Computed values

We ran r2SCAN on ZrHfCo4Si4 in C2/m (biaxially strained by +1.5% in the (100) plane) and found that its N(E) within ~0.2 eV of E_F is 0.535 states/eV per atom.

When Ti2HfBa3O9 in P4mm (under uniaxial strain of -3% in the [001] direction, other dimensions fixed) is calculated with PBE, the average electron effective mass is 0.67 mₑ.

When MgBaAg2P2O8 in P-3m1 is calculated with PBEsol, the hole eff. mass (directional harmonic avg.) is 1.552 mₑ, the G_VRH is 34.97 GPa, the Young's modulus E in the Hill approximation is 93.92 GPa, the C11 is 171.2 GPa and the C12 is 83.87 GPa.

We ran EAM (force field) on Al2NiCo in P3m1 (remark: doubtful: it relaxed to a cell whose proportions differ from the given one's by over 8%) and found that its lowest ω_opt(Γ) (< 0 if imaginary) is 29.89 1/cm.

We ran PW91 on RhHfGe in P-62m and found that its computed energy gap is 0.00 eV.

We ran LDA on MoWSe2Te2 in P-6m2 (biaxially strained by +2.4% in the (0001) plane) (remark: doubtful: the gap is so narrow that the bands may be inverted) and found that its hole eff. mass (directional harmonic avg.) is 0.830 mₑ.

We ran PBEsol on Cd4MgSe2Te3 in I-4m2 (uniaxial strain ε = +0.75% along [110]) and found that its average electron effective mass is 0.07 mₑ.

When MgCu2-type Fe2Zr (under uniaxial strain of -2.25% in the [110] direction, other dimensions fixed) is calculated with MACE-MPA-0 (machine-learned potential), the strain energy per atom is 6.046 meV per atom and the uniaxial stress (tension positive) is -5.893 GPa.